Simulation summary

When thermal ALD of Rh on Rh(111) from Rh(CH2CHCHCH2)Cp, then O3 (doses: 10 Pa for 2 s then 100 Pa for 10 s, with 5 s purges) is calculated with a mean-field microkinetic model on RPBE//rev-vdW-DF2 (worse than guessing on published processes) (remark: this model missed its lab check; the precursor already loosens a ligand as it lands; the model has no sink for the precursor's carbon, so any that stays limits growth; no sign that the precursor is stable), the highest temperature of the ALD window (scanned from 50 to 400 °C) is 400 °C.
We ran r2SCAN on HSE06 geometries on the gallium self-interstitial (Ga_i) in cubic GaP (charge 0, spin 1/2, about Cs symmetry, nucleus: P with 4 Ga at 2.33 to 2.36 Å, 5.16 Å from the atom with the most spin) (remark: this charge is never the stable one; the state is in doubt; the isotropic part lacks core polarization) and found that its isotropic ³¹P hyperfine coupling a is 54.9 MHz and its axial ³¹P hyperfine coupling b (A∥ = a + 2b) is 4.16 MHz.
We ran CCSD(T)//ωB97X-D3(BJ) on the gas-phase dissociative electron attachment e⁻ + CoCl2(C2H4) → CoCl2⁻ + C2H4 (remark: not checked against measurements) and found that its thermochemical threshold energy at 0 K is -1.90 eV.
We ran ωB97M-V//PBE0-D3(BJ) on the gas-phase reaction SiI3CH3 → SiI2CH3 + I and found that its reaction enthalpy at 298 K is 288.8 kJ/mol.
When a silicon vacancy (VSi) in Pt2Si (platinum silicide) (space group I4/mmm) is calculated with PBEsol + dilute-defect thermodynamics (remark: not checked against measurements), the effective formation energy at low temperature (stoichiometric crystal) is 1.26 eV.
We ran scalar-relativistic PBE0 on a two-atom system of uncharged Cd and W in free space (lowest-energy state found, classical scattering from the repulsive branch, as a function of c.m. collision energy) (remark: not checked against measurements) and found that its momentum-transfer cross section (at 100 eV) is 5.39 Å², its momentum-transfer cross section (at 300 eV) is 3.46 Å², its momentum-transfer cross section (at 1000 eV) is 2.02 Å² and its momentum-transfer cross section (at 3000 eV) is 1.14 Å².
We ran transition-state theory on optB88-vdW//r2SCAN+rVV10 (no better than guessing on published processes) on the initial uptake of tetrakis(dimethylamido)hafnium after the inhibitor aniline (100 Pa; a layer with a one-molecule gap in each cell wherever it stays) on bare W(110) versus amorphous Si3N4 with 4.3 NH2 and 4.3 NH per nm² (precursor at 10 Pa) (remark: r2SCAN+rVV10 missed its lab check on sticking probabilities; first steps on ideal surfaces, not a film's selectivity; one patch of a glass that a learned potential made; the slab has a lower form; this approach missed its lab check on selectivity; uptake on W(110) may be too high) and found that its log10 of the uptake rate on W(110) over that on Si3N4 (150 °C) is 0.3, its log10 of the uptake rate on W(110) over that on Si3N4 (250 °C) is 1.9 and its log10 of the uptake rate on W(110) over that on Si3N4 (350 °C) is 3.3.
We ran RPBE//rev-vdW-DF2 on SiCl3F_ads → SiCl3_ads + F_ads on silicon-terminated tetragonal MoSi2(112) and found that its energy of the transition state relative to the gas-phase reactant is 1.56 eV.